Simulation summary

formula, case, theory, remark, result
aqueous cleavage of the Ge-H bond of GeH2(GeH3)-H (a cluster model of germanium) by acid hydrolysis with H3O⁺, "3 more waters included explicitly, 1 mol dm⁻³ etchant, proceeds directly with no adduct", LC-ωPBE-D3(BJ)/SMD//B3LYP-D4, this method missed its lab check; ωB97M-V's barriers for Ge and SiGe are far above those from measured etch rates, "Gibbs energy barrier at 25 °C (largest rise from the reactants or any minimum reached first) 149.3 kJ/mol; log10 of the Eyring rate per bond in s⁻¹ (25 °C, 1 mol/L of etchant) -13.4"
"Si-Si bond oxidation by CH3CO3H with HF in aqueous solution, SiHF₂-SiH₃ cluster model of silicon", "3 extra explicit H2O, preassociated etchant at 1 mol/L, multistep oxidation", LC-ωPBE-D3(BJ)/SMD//B3LYP-D4, this method missed its lab check, "Gibbs energy barrier at 25 °C (largest rise from the reactants or any minimum reached first) 70.9 kJ/mol; log10 of the Eyring rate per bond in s⁻¹ (25 °C, 1 mol/L of preassociated etchant) 0.4"
"F⁻-mediated aqueous cleavage, with NH₄⁺, of the Si-Si bond of SiF₂-Si on a cage edge, in a ten-atom silicon cluster model capped with H mimicking a (100) face", "explicit solvation by 3 extra waters, 1 molar etchant in preassociated form, associative channel, distinct from the lowest channel identified", ωB97M-V/C-PCM//B3LYP-D4, "this method missed its lab check; rough, as a constrained structure stands in for a saddle", Gibbs energy barrier at 25 °C (largest rise from the reactants or any minimum reached first) 52.9 kJ/mol
aqueous-phase hydrolysis of the Si-O linkage by H₃O⁺ in the Si(CH₃)F₂-OSiH₃ cluster representing a low-κ organosilicate dielectric, "1 M etchant, 3 more waters treated explicitly, associative channel", ωB97M-V/SMD//B3LYP-D4, "this method missed its lab check; probably too high, as the hydronium must stay beside the bond", "Gibbs energy barrier at 25 °C (largest rise from the reactants or any minimum reached first) 97.3 kJ/mol; log10 of the Eyring rate per bond in s⁻¹ (25 °C, 1 mol/L of etchant) -4.3; log10 of the second-order Eyring rate constant per bond in L mol⁻¹ s⁻¹ (25 °C, dilute limit) -4.3"
the aqueous cleavage of the Si-N bond of Si(OPO(OH)2)(OH)2-NHSiH3 (a cluster model of nitride in phosphoric acid) by OH⁻ with N(CH3)4⁺, "3 further explicit waters, etchant at 1 mol/L, its parts already together, associative path", PBE0-D3(BJ)/SMD//B3LYP-D4, this method missed its lab check; ωB97M-V's Si-N barriers are far below those from measured etch rates, "Gibbs energy barrier at 25 °C (largest rise from the reactants or any minimum reached first) 65.1 kJ/mol; log10 of the Eyring rate per bond in s⁻¹ (25 °C, 1 mol/L of preassociated etchant) 1.4"
the aqueous cleavage of the Si-N bond of Si(NH2)F2-N(SiH3)2 (a cluster model of silicon nitride) by H3PO4 with H3O⁺, "3 further explicit waters, etchant at 1 mol/L, its parts already together, associative path", LC-ωPBE-D3(BJ)/SMD//B3LYP-D4, "this method missed its lab check; probably overstates the barrier, as another protonated group would leave first; ωB97M-V's Si-N barriers are far below those from measured etch rates", "Gibbs energy barrier at 25 °C (largest rise from the reactants or any minimum reached first) 39.6 kJ/mol; log10 of the Eyring rate per bond in s⁻¹ (25 °C, 1 mol/L of preassociated etchant) 5.9"
the aqueous cleavage of the Si-H bond of SiH2(SiH3)-H (a cluster model of silicon) by water (helped by NH3), "3 further explicit waters, etchant at 1 mol/L, associative path", r2SCAN-D4/SMD//B3LYP-D4, this method missed its lab check, "Gibbs energy barrier at 25 °C (largest rise from the reactants or any minimum reached first) 73.5 kJ/mol; log10 of the Eyring rate per bond in s⁻¹ (25 °C, 1 mol/L of etchant) -0.1"
aqueous oxidation of the Si-H bond of Si(OSiH3)2(SiH3)-H (a cluster model of silicon's native oxide) by peracetic acid with HF, "3 extra explicit H2O, preassociated etchant at 1 mol/L, multistep oxidation", LC-ωPBE-D3(BJ)/SMD//B3LYP-D4, this method missed its lab check, "Gibbs energy barrier at 25 °C (largest rise from the reactants or any minimum reached first) 116.6 kJ/mol; log10 of the Eyring rate per bond in s⁻¹ (25 °C, 1 mol/L of preassociated etchant) -7.6"
the aqueous cleavage of the Hf-O bond of Hf(OH)3-OHf(OH)3 (a cluster model of HfO2) by F⁻, "6 further explicit waters, etchant at 1 mol/L, a path on which the metal first binds the new group", PBE0-D3(BJ)/SMD//B3LYP-D4, "this method missed its lab check; the metal has fewer neighbors than in many solids, so may react far more easily than its film; the metal may hold too few waters; ωB97M-V's barriers on metals are below measured ones; forms with a further bridge, which can be much lower, were left out", "Gibbs energy barrier at 25 °C (largest rise from the reactants or any minimum reached first) 50.7 kJ/mol; log10 of the Eyring rate per bond in s⁻¹ (25 °C, 1 mol/L of etchant) 3.9"
the aqueous cleavage of the Si-Si bond of SiF3-Si(OH)3 (a cluster model of silicon) by OH⁻, "3 further explicit waters, etchant at 1 mol/L, associative path", PBE0-D3(BJ)/SMD//B3LYP-D4, this method missed its lab check, "Gibbs energy barrier at 25 °C (largest rise from the reactants or any minimum reached first) 93.1 kJ/mol; log10 of the Eyring rate per bond in s⁻¹ (25 °C, 1 mol/L of etchant) -3.5"
wet-etch step in which aqueous F⁻ breaks the Ti-O bond of the TiO₂ cluster model Ti(OH)₃-OTi(OH)₃, "with 2 more explicit water molecules and 1 mol dm⁻³ etchant, entering group attaches to the metal first, not the most favourable route found", LC-ωPBE-D3(BJ)/SMD//B3LYP-D4, "this method missed its lab check; the metal has fewer neighbors than in many solids, so may react far more easily than its film; the metal may hold too few waters; ωB97M-V's barriers on metals are below measured ones; forms with a further bridge, which can be much lower, were left out", Gibbs energy barrier at 25 °C (largest rise from the reactants or any minimum reached first) 52.1 kJ/mol
the aqueous cleavage of the Si-N bond of SiF3-NHCH3 (a cluster model of SiCN) by HF, "3 further explicit waters, etchant at 1 mol/L, an alternative to the lowest path found, associative path", ωB97M-V/SMD//B3LYP-D4, "this method missed its lab check; rough, as a constrained structure stands in for a saddle; ωB97M-V's Si-N barriers are far below those from measured etch rates", Gibbs energy barrier at 25 °C (largest rise from the reactants or any minimum reached first) 77.9 kJ/mol
"Si-C bond rupture in the SiF₃-CH₂OH model cluster by HF₂⁻(aq), representing a pristine or plasma-processed low-k film", "1 M etchant, 3 more waters treated explicitly, associative channel", PBE0-D3(BJ)/SMD//B3LYP-D4, this method missed its lab check, "Gibbs energy barrier at 25 °C (largest rise from the reactants or any minimum reached first) 112.5 kJ/mol; log10 of the Eyring rate per bond in s⁻¹ (25 °C, 1 mol/L of etchant) -6.9"
aqueous-phase attack of H2O on the oxide of SiGe (modeled by the Ge(OH)₃-OSiH₃ cluster) with rupture of the Ge–O bond, "no extra explicit H2O, [etchant] = 1 M, direct route, no adduct", ωB97M-V/C-PCM//B3LYP-D4, this method missed its lab check, "Gibbs energy barrier at 25 °C (largest rise from the reactants or any minimum reached first) 103.1 kJ/mol; log10 of the Eyring rate per bond in s⁻¹ (25 °C, in pure water) -5.3"
the aqueous cleavage of the In-N bond of In(OH)2(H2O)-NHIn(OH)2(H2O) (a cluster model of InN) by HCl, "3 further explicit waters, etchant at 1 mol/L, its parts already together, a path on which the metal first binds the new group", ωB97M-V/SMD//B3LYP-D4, "this method missed its lab check; the metal has fewer neighbors than in many solids, so may react far more easily than its film; the metal may hold too few waters; ωB97M-V's barriers on metals are below measured ones; forms with a further bridge, which can be much lower, were left out", "Gibbs energy barrier at 25 °C (largest rise from the reactants or any minimum reached first) 60.6 kJ/mol; log10 of the Eyring rate per bond in s⁻¹ (25 °C, 1 mol/L of preassociated etchant) 2.2"
"HF₂⁻ + NH₄⁺ cleavage of the Si-O bond, borosilicate glass cluster model Si(OH)₃-OB(OH)₂, in water", "microsolvated by 3 additional H2O, c(preassociated etchant) = 1 mol/L, associative path", r2SCAN-D4/SMD//B3LYP-D4, this method missed its lab check, "Gibbs energy barrier at 25 °C (largest rise from the reactants or any minimum reached first) 37.9 kJ/mol; log10 of the Eyring rate per bond in s⁻¹ (25 °C, 1 mol/L of preassociated etchant) 6.2"
the aqueous cleavage of the Zr-O bond of Zr(OH)3-OZr(OH)3 (a cluster model of ZrO2) by acid hydrolysis with H3O⁺, "no further explicit waters, etchant at 1 mol/L, hydrolysis", r2SCAN-D4/SMD//B3LYP-D4, "this method missed its lab check; the metal has fewer neighbors than in many solids, so may react far more easily than its film; the metal may hold too few waters; with so few waters the barrier may be far off; ωB97M-V's barriers on metals are below measured ones; forms with a further bridge, which can be much lower, were left out", "Gibbs energy barrier at 25 °C (largest rise from the reactants or any minimum reached first) 58.4 kJ/mol; log10 of the Eyring rate per bond in s⁻¹ (25 °C, 1 mol/L of etchant) 2.6"
"aqueous Si(SiH₃)₃–F + H2O reaction (Si–F cleavage, cluster model of Si following a halogen etch)", "microsolvated with 1 extra H2O, in neat H2O, adduct-free direct route", r2SCAN-D4/SMD//B3LYP-D4, this method missed its lab check, "Gibbs energy barrier at 25 °C (largest rise from the reactants or any minimum reached first) 88.9 kJ/mol; log10 of the Eyring rate per bond in s⁻¹ (25 °C, in pure water) -2.8"
wet-etch step in which aqueous F⁻ breaks the In-N bond of the InN cluster model InF₂(H₂O)-NHIn(OH)₂(H₂O), "with 3 extra explicit water molecules and 1 M etchant, route where the new group first attaches to the metal", ωB97M-V/C-PCM//B3LYP-D4, "this method missed its lab check; the metal has fewer neighbors than in many solids, so may react far more easily than its film; the metal may hold too few waters; ωB97M-V's barriers on metals are below measured ones; forms with a further bridge, which can be much lower, were left out", "Gibbs energy barrier at 25 °C (largest rise from the reactants or any minimum reached first) 78.8 kJ/mol; log10 of the Eyring rate per bond in s⁻¹ (25 °C, 1 mol/L of etchant) -1.0"
Si-O bond breaking in silicon oxynitride (modeled by the cluster Si(NH₂)₃-OSiH₃) by H2O with assistance from NH₃ in aqueous solution, "1 M etchant, 3 more waters treated explicitly, associative channel", r2SCAN-D4/SMD//B3LYP-D4, "this method missed its lab check; probably overstates the barrier, as another protonated group would leave first", "Gibbs energy barrier at 25 °C (largest rise from the reactants or any minimum reached first, even off the path) 73.5 kJ/mol; log10 of the Eyring rate per bond in s⁻¹ (25 °C, 1 mol/L of etchant) -0.1"
the aqueous cleavage of the Si-N bond of Si(NH2)F2-NHSiH3 (a cluster model of silicon nitride) by HO2⁻ (keeping its O-O bond), "3 further explicit waters, etchant at 1 mol/L, associative path", r2SCAN-D4/SMD//B3LYP-D4, this method missed its lab check; ωB97M-V's Si-N barriers are far below those from measured etch rates, "Gibbs energy barrier at 25 °C (largest rise from the reactants or any minimum reached first) 29.5 kJ/mol; log10 of the Eyring rate per bond in s⁻¹ (25 °C, 1 mol/L of etchant) 7.6"
H₂O₂-mediated Sn–O bond scission in the SnO₂ model cluster Sn(OH)₂F-OSn(OH)₃ in water without cleavage of the etchant's O–O bond, "with 3 extra explicit water molecules and 1 M etchant, route where the new group first attaches to the metal", PBE0-D3(BJ)/SMD//B3LYP-D4, "this method missed its lab check; the metal has fewer neighbors than in many solids, so may react far more easily than its film; the metal may hold too few waters; ωB97M-V's barriers on metals are below measured ones; forms with a further bridge, which can be much lower, were left out", "Gibbs energy barrier at 25 °C (largest rise from the reactants or any minimum reached first) 44.8 kJ/mol; log10 of the Eyring rate per bond in s⁻¹ (25 °C, 1 mol/L of etchant) 4.9"
Si-H cleavage by OH⁻(aq) in SiH(SiH₃)F-H (cluster model for Si), "1 M etchant, 3 more waters treated explicitly, associative channel", DLPNO-CCSD(T)/CBS//B3LYP-D4 plus ωB97M-V/SMD solvation, "this method missed its lab check; another path, with a much lower barrier, may be taken instead; rough, as its top isn't a saddle", "Gibbs energy barrier at 25 °C (largest rise from the reactants or any minimum reached first) 43.9 kJ/mol; log10 of the Eyring rate per bond in s⁻¹ (25 °C, 1 mol/L of etchant) 5.1"
HF₂⁻-mediated Si–O bond scission in aqueous Si(CH₂CH₂CF₃)(CH₃)₂-OSiH₃ (a molecular model of a silylated oxide or low-dielectric-constant film), "3 added explicit waters, c(etchant) = 1 mol/L, direct no-adduct path instead of the lowest path located", PBE0-D3(BJ)/SMD//B3LYP-D4, this method missed its lab check, Gibbs energy barrier at 25 °C (largest rise from the reactants or any minimum reached first) 102.9 kJ/mol